Formula  Space group  System  Functional  Result
YBiNb₂O₈  I4̄  -  HSE06  ΔH_mix relative to BiNbO₄ (I41/a) and YNbO₄ (I41/a) 4.113 meV per atom
RuAgBi₂O₆  R3  neutral vacant O site (site 1 of 2), 30 atoms/cell  r2SCAN  average outward movement of the atoms coordinating the defect site 0.077 Å; largest displacement of a host atom 0.255 Å
Fe₁₁RuSi₂  Cm  closely spaced impurity pair  r2SCAN  d_min(Ru–Ru) 2.588 Å
Mg2Ge  P4/nmm  Pb substituting for Mg (12-fold site), 1 in 16  r2SCAN  lattice parameter a 4.248 Å; cell length c 6.954 Å; mean dopant-site bond length (CN = 12) 3.108 Å; relative variation of the volume per atom 2.845 %